Simulation summary

Ag₂AlCu in C2/c, no. 15 by r²SCAN (remark: doubtful) -> energy relative to the Cm ordering with 100% unlike pairs 6.704 meV/atom
CdO₂Sn in I4mm, no. 107 by PBE+D3(BJ) -> energy relative to the Cm ordering with 100% unlike pairs 10.65 meV/atom